Computed values

Mg2Cd4Se3Te3 (space group P3m1), -0.8% uniaxial strain along [11-20] by MACE-MPA-0+D3(BJ) (machine-learned potential) => volume per atom 31.1 Å³/atom